First-principles data

| Crystal | Symmetry | System | Theory | In–O distance (4th nearest O atom) [Å] | k_stretch(In–O) for the 4th nearest O [eV/Å²] | In–O distance (5th nearest O atom) [Å] | k_stretch(In–O) for the 5th nearest O [eV/Å²] | In–O distance (6th nearest O atom) [Å] | k_stretch(In–O) for the 6th nearest O [eV/Å²] |
|---|---|---|---|---|---|---|---|---|---|
| monoclinic hafnium(IV) oxide | P21/c, no. 14 | indium at the hafnium position (InHf), in the q = -1 charge state | HSE06 | 2.21 | 3.3 | 2.24 | 2.3 | 2.27 | 1.2 |